DFT results

| compound | symmetry | system | method | remark | me* [mₑ] |
|---|---|---|---|---|---|
| PbMg4Se2Te3 | No. 119 | - | DFT-r2SCAN | - | 0.82 |
| CdPb3SSe3 | Imm2 | Imm2 order with 50% unlike pairs | DFT (LDA) | doubtful: the gap is so narrow that the bands may be inverted | 0.25 |
| C16H24B2P2 | No. 2 | at 2 GPa | HISS | - | 2.24 |
| Ca2ZrSnS6 | No. 14 | - | DFT-r2SCAN | - | 0.52 |
| CaBaTi2O6 | P4mm | - | DFT-PBEsol | doubtful | 0.60 |
| α-cristobalite germania | No. 92 | +2.4% biaxial strain in the (100) plane | DFT-PBEsol | - | 0.46 |
| CuReO4 | I41cd | - | DFT-PBEsol | doubtful | 5.36 |
| CsNa2Bi | No. 225 | on the lattice of CsNa2Sb | DFT-HSE06 | - | 0.06 |
| C26H26S2 | No. 2 | at 4 GPa | optB88-vdW | - | 2.16 |
| Cd5Hg2Se7 | No. 160 | - | DFT-r2SCAN | - | 0.04 |
| Mg6GeO8 | No. 225 | -0.8% biaxial strain in the (001) plane | DFT-HSE06 | - | 0.37 |
| LiS (lithium disulfide) | No. 194 | +4.5% biaxial strain in the (0001) plane | DFT-r2SCAN | - | 0.68 |
| Sb2SeS2 | - | 2D slab | LAK | - | 0.25 |
| ordered Zr0.25Ti0.75O2 | No. 6 | -2.4% uniaxial strain along [010] | r2SCAN+rVV10 | - | 4.66 |
| Ag2HfTeO6 | No. 146 | - | MGGAC | - | 0.37 |
| PNO | No. 9 | - | mTASK | - | 1.12 |
| tetragonal LaVO4 | I41/amd | +2% uniaxial strain along [100] | SOGGA | - | 1.20 |
| Sn3SiS4Se4 | P2/m | -0.75% biaxial strain in the (100) plane | mBJ | - | 0.46 |
| CdClI | No. 11 | +3.6% uniaxial strain along [001] | GLLB-SC | - | 0.37 |
| chalcopyrite CuBSe2 | - | at 12 GPa | DFT-HSE06 | - | 0.37 |
| Pb5Sn2Se2Te5 | No. 160 | - | DFT-PBEsol | doubtful: the gap is so narrow that the bands may be inverted | 0.11 |
| Cd6TiO8 | Fm-3m | at 6 GPa | DFT-PBEsol | doubtful: the gap is so narrow that the bands may be inverted | 0.20 |
| Mg3CrO6 | R3 | - | MS2 | doubtful | 2.91 |
| Ca2HgO2Cl2 | No. 12 | - | DFT-r2SCAN | - | 0.66 |